We ran PBEsol on a Ge-on-Al substitution (Ge_Al) in AlCaIr2Nb (space group I-4m2) (substitution level 1/5) and found that its density of states within about 0.4 eV of the Fermi level is 0.727 states/eV per atom.
We ran HSE06 on Mn5Ni (space group P-62m) and found that its density of states within about 0.4 eV of the Fermi level is 0.831 states/eV per atom.
We ran optPBE-vdW on a Zr-on-Y substitution (Zr_Y) (next to 3 As and 3 Te) in As3SeTe4Y8 (space group R-3m) (substitution level 1/16) and found that its density of states within about 0.4 eV of the Fermi level is 0.424 states/eV per atom.
We ran WC on a neutral Y vacancy defect (v_Y) in Ca2PtSrY (space group P4/mmm) (simulation box of 30 atoms) and found that its density of states within about 0.4 eV of the Fermi level is 0.796 states/eV per atom.
When Mo5Ge3C (space group P63/mcm) is calculated with r2SCAN, the density of states within about 0.4 eV of the Fermi level is 0.694 states/eV per atom.
When a Hf-on-Ti substitution (Hf_Ti) (8-fold site) in Si3Ti5 (space group P6_3/mcm) (substitution level 1/30) is calculated with HISS, the density of states within about 0.4 eV of the Fermi level is 0.382 states/eV per atom.
When a Ni-on-Cu substitution (Ni_Cu) (14-fold site) in Cu17In2 (space group R-3m) (substitution level 1/34) is calculated with PBEsol, the density of states within about 0.4 eV of the Fermi level is 0.365 states/eV per atom.
We ran HSE06 on YCu3Al2 (space group Cmmm) and found that its density of states within about 0.4 eV of the Fermi level is 0.323 states/eV per atom.
We ran PBEsol on Ir7La3Pt2 (space group C2/m) and found that its density of states within about 0.4 eV of the Fermi level is 0.803 states/eV per atom.
When Fe substituting for Mo (next to 6 Mo, 4 Nb and 4 Ti) in Ti2NbMo3 (space group C2) (1 in 12) is calculated with r2SCAN+rVV10, the density of states within about 0.4 eV of the Fermi level is 0.869 states/eV per atom.
When CsCl-type CoSi (space group Pm-3m) is calculated with HSE06, the density of states within about 0.4 eV of the Fermi level is 0.103 states/eV per atom, the spin polarisation near the Fermi level is 44.64 % and the largest spin moment on one atom is 1.078 μB.
When ordered In2Se0.5S0.5 (space group Pm) is calculated with HSE06, the density of states within about 0.4 eV of the Fermi level is 0.197 states/eV per atom and the energy of mixing from In2Se and In2S in the Cmcm structure is 5.219 meV/atom.
We ran r2SCAN on neutral antisite Mg on the Ga sublattice (Mg_Ga) (6-fold site) in Ga8MgNi6 (space group R-3) (simulation box of 30 atoms) and found that its density of states within about 0.4 eV of the Fermi level is 0.335 states/eV per atom.
We ran optB88-vdW on a neutral In-on-Te antisite (site 1 of 3) in In8Te3Se2S3 (space group Cm) (48-atom cell) and found that its density of states within about 0.4 eV of the Fermi level is 0.351 states/eV per atom.
We ran r2SCAN on a K-on-Ce substitution (K_Ce) in CeMnNi4 (space group F-43m) (substitution level 1/4) and found that its density of states within about 0.4 eV of the Fermi level is 0.811 states/eV per atom, its spin polarisation near the Fermi level is -49.00 %, its net spin moment of the cell is 21.75 μB and its largest spin moment on one atom is 4.106 μB.
We ran LDA on neutral antisite vanadium on the Hf sublattice (next to 1 C and 5 N) in CHf3N3V (space group Amm2) (simulation box of 32 atoms) and found that its density of states within about 0.4 eV of the Fermi level is 0.454 states/eV per atom, its spin polarisation near the Fermi level is 8.12 %, its net spin moment of the cell is 3.229 μB and its largest spin moment on one atom is 0.862 μB.